compound	symmetry	case	functional	remark	result
β-Ga2O3(010), hydroxylated, terminal OH 5.8 nm⁻², bridging OH 5.8 nm⁻²	-	reaction O-H* + Sn(OMe)4 → O-Sn(OMe)3* + MeOH (first ligand exchange), 1.37 nm² cell	transition-state theory on rev-vdW-DF2//r2SCAN+rVV10	r2SCAN+rVV10 missed its lab check on barriers; a higher saddle may lie on the way; other bonds change too; the products lie above the transition state	base-10 logarithm of the rate constant (s⁻¹) at 100 °C, with the adsorbed state as the initial state -2.7; base-10 logarithm of the rate constant (s⁻¹) at 200 °C, with the adsorbed state as the initial state 0.7; base-10 logarithm of the rate constant (s⁻¹) at 300 °C, with the adsorbed state as the initial state 2.9; base-10 logarithm of the rate constant (s⁻¹) at 400 °C, with the adsorbed state as the initial state 4.4
Pt on Si's site near the interface of Si4O5N2 on Si(001)	-	3.4 Å into the Si from interface 1	HISS	one site in one model	Fermi energy relative to the Si VBM at which charge states +1 and 0 are equally stable 0.14 eV; Fermi energy relative to the Si VBM at which charge states 0 and -1 are equally stable 1.01 eV
a 5-atom Re cluster on bare C54-TiSi2(001)	-	unreacted with the surface	RPBE	the same calculation in r2SCAN+rVV10 missed its lab check; rests on an intact structure that is metastable against reacting with the surface; the thin slab distorts; the surface is metastable, as it has a lower form	energy of the non-flat (heaped or upright) geometry referenced to the flat-lying geometry -1.01 eV
amorphous oxide with a metal composition of In:Ga:Zn = 3:1:1	-	O atom (bonded to 3 In and 1 Ga at 1.86 to 2.35 Å), defect-free, quenched sample 7	r²SCAN	such values missed their lab check; a learned potential made the glass	C_Q(¹⁷O) -2.59 MHz; electric-field-gradient (EFG) asymmetry η 0.21
amorphous In-Ga oxide (In:Ga = 1:1)	-	O atom (bonded to 1 In and 2 Ga; 3.43 Å from the defect) at an O vacancy holding two H (charge +2; as one H on metal and a hydroxyl; the missing O was bonded to 2 In and 2 Ga; nearest metals Ga at 2.0 Å, In at 2.3 Å, Ga at 2.3 Å, In at 3.0 Å and In at 3.3 Å)	HSE06 on r2SCAN geometries	such values missed their lab check; a learned potential made the glass	C_Q(¹⁷O) 5.95 MHz
Al2O3/Si(001) stack	-	O atom (bonded to 3 Al at 1.76 to 1.99 Å; 2.4 Å from the defect's centre; 5.1 Å into the amorphous Al2O3 from the interface) at an O vacancy (charge 0; 6.7 Å into the amorphous Al2O3 from the interface) in a stack	HSE06 ΔSCF	atoms' shifts narrowly missed their lab check; one small model of the interface; includes a wider rearrangement of the stack	O 1s core-level shift relative to the same atom in the defect-free structure 0.06 eV
sapphire (aluminum(III) oxide)	-	Si_{Al}-Ca_{Al} complex, charge +2, spin 1, about C1 symmetry, nucleus: Al with 6 O at 1.80 to 2.20 Å, 2.2 Å from the atom with the most spin	r2SCAN on HSE06 geometries	the isotropic part lacks core polarization	a_iso(²⁷Al) -8.94 MHz; axial part b of the aluminum-27 hyperfine interaction (A∥ = A_iso + 2b) 0.14 MHz
monoclinic hafnium(IV) oxide	P2_1/c	Y_{Hf}-Nb_{Hf} complex, charge +1, spin 1/2, about C1 symmetry, nucleus: O with 3 Hf at 2.03 to 2.16 Å, 2.74 Å from the atom with the most spin	HSE	-	a_iso(¹⁷O) -10.4 MHz; ¹⁷O dipolar hyperfine coupling T (A∥ = a_iso + 2T) -10.5 MHz; CQ(¹⁷O) -1.34 MHz; EFG asymmetry (Vxx − Vyy)/Vzz 0.83; spin-up minus spin-down electron count in the atom's Voronoi cell 0.060 electrons; PAW-sphere s spin population of the atom 0.002 electrons
cubic boron monoarsenide	F-43m	He_{i}, in the lowest form on its migration path	HSE	not checked against measurements	diagonal component of the isotropic elastic dipole tensor, P11 = P22 = P33 (charge state 0, positive for lattice expansion) 4.2 eV
the aqueous cleavage of the Ga-N bond of Ga(OH)F(H2O)-NHGa(OH)2(H2O) (a cluster model of GaN) by acid hydrolysis with H3O⁺	-	3 further explicit waters, etchant at 1 mol/L, hydrolysis	PBE0-D3(BJ)/SMD//B3LYP-D4	this method missed its lab check; the change with temperature is unreliable; the metal has fewer neighbors than in many solids, so may react far more easily than its film; the metal may hold too few waters; ωB97M-V's barriers on metals are below measured ones; forms with a further bridge, which can be much lower, were left out	log10 of the per-bond transition state theory rate in s⁻¹ at 80 °C in 1 M etchant 4.0; log10 of the per-bond transition state theory rate in s⁻¹ at 160 °C in 1 M etchant 3.8
N vacancy near the interface of SiO2 on Si3N4 (model 2)	-	2.2 Å into the amorphous Si3N4 from interface 2, at a site bonded to 3 Si	HISS	one site in one model; a metastable level in HSE06; the glass itself may hold the carrier; not converged with the cell's size; the same calculation in HSE06 missed its lab check	trap energy ET − EV for the +2/+1 transition, with respect to the a-Si3N4 valence band 0.75 eV
boron nitride	F-43m	O_{N}-C_{N} complex, charge +1, spin 1/2, about C1 symmetry	r2SCAN on HSE06 geometries	-	total boron spin population 0.16 electrons; total carbon spin population 0.30 electrons; total nitrogen spin population 0.53 electrons; total oxygen spin population 0.00 electrons